KCu2Se2 in I4/mmm by r2SCAN+rVV10 → mass density 5.15 g/cm³, ΔE vs. competing phases -28 meV/atom, cohesive energy of the solid 3.56 eV atom⁻¹, total density of states (TDOS) at E<sub>F</sub> 0.50 per eV per atom
tetragonal Pt<sub>5</sub>ZnP in P4/mmm by r2SCAN meta-GGA → mass density 16.96 g/cm³, ΔE vs. competing phases -44 meV/atom, cohesive energy of the solid 5.22 eV atom⁻¹, total density of states (TDOS) at E<sub>F</sub> 0.40 per eV per atom
trigonal AgCdAl<sub>8</sub> in P-3m1 by r2SCAN meta-GGA → mass density 4.35 g/cm³, ΔE vs. competing phases 37 meV/atom, cohesive energy of the solid 3.24 eV atom⁻¹, total density of states (TDOS) at E<sub>F</sub> 0.36 per eV per atom
tetragonal Li<sub>8</sub>Pb<sub>5</sub> in I4/mmm by r2SCAN meta-GGA → mass density 6.75 g/cm³, ΔE vs. competing phases 12 meV/atom, cohesive energy of the solid 2.40 eV atom⁻¹, total density of states (TDOS) at E<sub>F</sub> 0.26 per eV per atom
tetragonal LaAu<sub>2</sub>Ge<sub>2</sub> in I4/mmm by r2SCAN meta-GGA → mass density 10.75 g/cm³, ΔE vs. competing phases -17 meV/atom, cohesive energy of the solid 4.35 eV atom⁻¹, total density of states (TDOS) at E<sub>F</sub> 0.27 per eV per atom
half-Heusler TiPdGe by r2SCAN+rVV10 → mass density 7.34 g/cm³, ΔE vs. competing phases 83 meV/atom, cohesive energy of the solid 5.14 eV atom⁻¹
tetragonal AlTaTe in P4/nmm by DFT (PBEsol) → mass density 9.61 g/cm³, total density of states (TDOS) at E<sub>F</sub> 0.39 per eV per atom
orthorhombic LaIrSi<sub>2</sub> in Cmcm by r2SCAN+rVV10 → mass density 8.33 g/cm³, ΔE vs. competing phases -2 meV/atom, cohesive energy of the solid 6.38 eV atom⁻¹, total density of states (TDOS) at E<sub>F</sub> 0.46 per eV per atom